First-principles data

Compound, Symmetry, Case, Theory, Remark, Result
AlNb4C2, P6_3/mmc, -, PBEsol, -, density ρ 7.11 g/cm³; energy relative to competing phases -16 meV/atom; D(E_F) 0.30 per eV per atom
Gd2BaO4, Pnma, V_Gd^{0}, r2SCAN, -, ΔM_tot per vacancy 6 Bohr magnetons
CsVN2, Fd-3m, "neutral N vacancy, N-rich", r2SCAN, -, defect formation energy 3.0 eV
FeMn4Ge3(10-10), P-31m, -, r2SCAN, -, specific surface energy 1.4 J/m²
MnCa2F6, P-3m1, -, r²SCAN+U, -, shear modulus 40 GPa; Young's modulus E 106 GPa
Cs4Au, Cmmm, (130) surface, r²SCAN+rVV10, -, specific surface energy 0.1 J/m²
AlMg8Sb7F40(010), P1, -, r2SCAN, -, specific surface energy 0.3 J/m²
MoTa2S6, Cm, -, r²SCAN+rVV10, -, bulk modulus B 55 GPa
VCa6O8, Fm-3m, -, HSE06, -, computed smallest direct gap 3.03 eV
CdTi2C, P6_3/mmc, -, PBEsol, -, shear modulus 63 GPa; Young's modulus E 162 GPa
SrSn3O4, P-62c, -, r2SCAN, -, bulk modulus B 44 GPa
Bi2Ca2Sr2O, I4/mmm, -, r²SCAN+rVV10, -, volume per atom 28 Å³ per atom
ErCu3Se3, P-31m, -, an optimally tuned hybrid (PBE-based), 4f levels left out, "computed E_g,dir − E_g,fund (OT hybrid functional) 0.00 eV; tuned short-range exact-exchange mixing parameter 26.1 %; ⟨r²⟩ − ⟨r⟩² of the Wannier function used for tuning 2.40 Å²"
In8CuY2(001), P4/mmm, -, r2SCAN, -, specific surface energy 0.8 J/m²
NiNb2P(11-2), P2_1/m, spin-paired calculation, r2SCAN, -, WF 4.3 eV
Al2Os, P6_422, spin-paired calculation, r2SCAN, -, volume per atom 14 Å³ per atom